{"formula": "AlBr2/Al3Ta(110) (Al-terminated)", "xc": "RPBE//rev-vdW-DF2", "remark": "the same calculation in rev-vdW-DF2 missed its lab check", "E_f [reference phases: Al(s), HBr(g), H2(g)] [eV]": -2.73}